{"compound": "rutile germanium dioxide", "space_group": "No. 136", "system": "Cl substituting for O, defect charge of +1", "method": "hybrid DFT (HSE06)", "remark": "rough, as an atom is too loosely held to be harmonic", "on-site force constant of Cl (softest direction) [eV/Å²]": 2.5, "on-site force constant of Cl (intermediate direction) [eV/Å²]": 20.9, "on-site force constant of Cl (stiffest direction) [eV/Å²]": 34.8}
{"compound": "wurtzite BeO", "space_group": "P63mc", "system": "Cl on O's site, charge +1", "method": "DFT (r2SCAN)", "on-site force constant of Cl (softest direction) [eV/Å²]": 17.9, "on-site force constant of Cl (intermediate direction) [eV/Å²]": 18.4, "on-site force constant of Cl (stiffest direction) [eV/Å²]": 18.4}
{"compound": "α-alumina", "system": "Cl substituting for O, defect charge of +1", "method": "hybrid DFT (HSE06)", "on-site force constant of Cl (softest direction) [eV/Å²]": 9.8, "on-site force constant of Cl (intermediate direction) [eV/Å²]": 21.7, "on-site force constant of Cl (stiffest direction) [eV/Å²]": 29.9}
{"compound": "3C-SiC", "space_group": "F-43m", "system": "interstitial Cl, charge +1", "method": "DFT (PBEsol)", "remark": "from a small supercell, whose images affect the defect strongly", "on-site force constant of Cl (softest direction) [eV/Å²]": 5.8, "on-site force constant of Cl (intermediate direction) [eV/Å²]": 20.0, "on-site force constant of Cl (stiffest direction) [eV/Å²]": 51.9}
{"compound": "aluminum nitride", "system": "Cl interstitial, defect charge of +1", "method": "DFT (PBEsol)", "on-site force constant of Cl (softest direction) [eV/Å²]": 4.1, "on-site force constant of Cl (intermediate direction) [eV/Å²]": 18.0, "on-site force constant of Cl (stiffest direction) [eV/Å²]": 35.9}
{"compound": "β-gallium oxide", "space_group": "No. 12", "system": "Cl substituting for O, O site, CN = 3, incl. 2 Ga_oct, q = +1", "method": "hybrid DFT (HSE06)", "on-site force constant of Cl (softest direction) [eV/Å²]": 7.0, "on-site force constant of Cl (intermediate direction) [eV/Å²]": 8.4, "on-site force constant of Cl (stiffest direction) [eV/Å²]": 14.9}